DFT results

r2SCAN with HSE06 band edges predicts that the Co_{Li} defect in ordered LiTa0.75Nb0.25O3 (R3) (3a (0, 0, 0.75)) (remark: further charges may be stable) has a zero phonon line (electron capture at charge +3) of 3.80 eV, a relaxation energy (electron capture at charge +3) of 0.70 eV, a mean phonon energy (electron capture at charge +3) of 73 meV, a lower bound on the Huang Rhys factor (electron capture at charge +3) of 9.6, a classical barrier to nonradiative capture (electron capture at charge +3) of 3.43 eV and an emission peak if radiative (electron capture at charge +3) of 3.10 eV.
r2SCAN+rVV10 with HSE06 band edges predicts that the O_{Sb} defect in ordered Ga0.875Al0.125Sb (F-43m) (at (0.37, 0.37, 0.37) on a 16e lattice site) (remark: further charges may be stable) has a zero phonon line (electron capture at charge +1) of 0.61 eV, a relaxation energy (electron capture at charge +1) of 0.22 eV, a mean phonon energy (electron capture at charge +1) of 16 meV, a lower bound on the Huang Rhys factor (electron capture at charge +1) of 13.5, a classical barrier to nonradiative capture (electron capture at charge +1) of 0.18 eV and an emission peak if radiative (electron capture at charge +1) of 0.39 eV.